| Formula | Symmetry | Theory | Magnetic moment per atom [Bohr magnetons per atom] |
|---|---|---|---|
| La2Se3 | #164 | r²SCAN | 0.00 |
| ordered TiSe0.5S1.5 | #164 | r2SCAN+rVV10 | 0.00 |
| Cs2GaSnBr6 | #160 | r2SCAN+rVV10 | 0.00 |
| YHS | #194 | GGA-PBE | 0.00 |
| Cs2ThTeO6 | #225 | r²SCAN | 0.00 |
| Sr2FeRuO6 | #2 | r²SCAN | 0.00 |
| Rb6PtS2 | #71 | r2SCAN+rVV10 | 0.00 |
| Li3LaO | #129 | r²SCAN | 0.00 |
| half-Heusler ScPtSb | #216 | r²SCAN | 0.00 |
| Ni2Te3 | R-3m | r2SCAN+rVV10 | 0.00 |
| TiRuAs | #189 | r2SCAN+rVV10 | 0.00 |
| Tl2Pb7S10 | R3m | r²SCAN | 0.00 |
| Ti3Nb3Sn2 | #155 | GGA-PBE | 0.05 |
| Cs2Ag3HfF12 | #166 | r²SCAN | 0.06 |
| K4MnO3I2 | #12 | r2SCAN+rVV10 | 0.00 |
| Y5Pt3 | #193 | r²SCAN | 0.00 |